YC3N5 (Pnma, No. 62) by r²SCAN+rVV10 => theoretical least direct gap 3.56 eV
BeFeSi (Fdd2, No. 43) by DFT-HSE06 => theoretical least direct gap 1.64 eV
Mn2BaP2 (I4/mmm, No. 139) by DFT-HSE06 => theoretical least direct gap 1.22 eV
WSbO5 (P-1, No. 2) by r²SCAN+rVV10 => theoretical least direct gap 1.72 eV
Mn2Ba3As2Te2 (I4/mmm, No. 139) by DFT-HSE06 => theoretical least direct gap 1.39 eV, theoretical band gap with spin-orbit coupling 1.21 eV
Lu2CaSrO5 (Pbam, No. 55) by DFT-r2SCAN => theoretical least direct gap 3.76 eV
dimagnesium silicate (Pnma, No. 62) by DFT-HSE06 => theoretical least direct gap 6.01 eV; vs lab value: optical gap = 7.5 eV (forsterite, single crystal, onset of absorption, possibly excitonic, band gap may be higher, optical transmission)
FeMnSe2I (C2/m, No. 12) by r²SCAN+rVV10 => theoretical least direct gap 0.45 eV
La2ZrO5 (P21/c) by DFT-r2SCAN => theoretical least direct gap 4.25 eV
ScGaAl2O6 (Pna21) by DFT-r2SCAN => theoretical least direct gap 4.57 eV
LuBaRbTeO6 (F-43m, No. 216) by DFT-HSE06 => theoretical least direct gap 4.57 eV
lithium borocarbide (P63/mmc, No. 194) by DFT-HSE06 => theoretical least direct gap 1.95 eV
Bi4TeS5 (C2/m, No. 12) by r²SCAN+rVV10 => theoretical least direct gap 0.85 eV
BiLaO4 (C2/c, No. 15) by DFT-HSE06 => theoretical least direct gap 2.47 eV
Th3P2N2 (R-3m) by DFT-HSE06 => theoretical least direct gap 1.42 eV
Na4CrF6 (P4/mmm) by r²SCAN+U => theoretical least direct gap 2.19 eV
CuAcO2 (R-3m, No. 166) by DFT-HSE06 => theoretical least direct gap 3.87 eV
SnZnSe2 (Pmn21, No. 31) by r²SCAN+rVV10 => theoretical least direct gap 0.89 eV
LiK3Ge4 (Pnma, No. 62) by DFT-HSE06 => theoretical least direct gap 1.69 eV, theoretical band gap with spin-orbit coupling 1.69 eV
WRb4S5 (P21/m, No. 11) by DFT-HSE06 => theoretical least direct gap 1.54 eV, theoretical band gap with spin-orbit coupling 1.40 eV
Ag2S2O5 (P21/c, No. 14) by r²SCAN+rVV10 => theoretical least direct gap 2.42 eV
ZnLaPO (P4/nmm, No. 129) by DFT-HSE06 => theoretical least direct gap 1.43 eV, theoretical band gap with spin-orbit coupling 1.39 eV; vs lab value: band gap = 1.5 eV (approximate)
CaMnO4Se (P-1, No. 2) by r²SCAN+U => theoretical least direct gap 2.93 eV
Lu2Ge2O7 (P41212) by DFT-HSE06 => theoretical least direct gap 5.56 eV, theoretical band gap with spin-orbit coupling 5.56 eV
Ba2Tc2O11P2 (R-3m, No. 166) by DFT-HSE06 => theoretical least direct gap 3.07 eV, density 4.58 g/cm³, energy above competing phases 140 meV/atom
Be4MgCaP4 (P-3m1, No. 164) by DFT-HSE06 => theoretical least direct gap 2.33 eV
TiNi2BaO6 (P-1, No. 2) by r²SCAN+U => theoretical least direct gap 0.52 eV
NiCdMg3Ca2S7 (R3m, No. 160) by DFT-HSE06 => theoretical least direct gap 2.80 eV
V2MoO7 (P-1) by HSE06+D3 => theoretical least direct gap 2.14 eV, density 3.71 g/cm³
CuF2 (I41/amd) by DFT-r2SCAN => theoretical least direct gap 1.23 eV
Ru2Ca7O12 (R32, No. 155) by DFT-HSE06 => theoretical least direct gap 2.92 eV, density 4.09 g/cm³, energy above competing phases 2 meV/atom
IrMgNaH6 (P4/nmm, No. 129) by DFT-HSE06 => theoretical least direct gap 5.06 eV, theoretical band gap with spin-orbit coupling 4.73 eV